DFT results

- Ti4AuGaC2 (space group P-6m2, #187), neutral carbon monovacancy, 32 atoms/cell: r2SCAN+SOC (remark: doubtful: the average over energy may be far from the value at the Fermi level itself, and can even change the other way) density of states within about 0.4 eV of the Fermi level 0.599 states/eV per atom